crystal; space group; measured; theory; electron-phonon coupling constant λ; electrons' mean free path at 300 K [nm]
cubic potassium metal (K); Fm-3m, no. 225; K (Im-3m): electron–phonon coupling constant 0.11 (point-contact (transport-like) lambda, free-electron model, point-contact spectroscopy); r2SCAN; 0.092; 71.37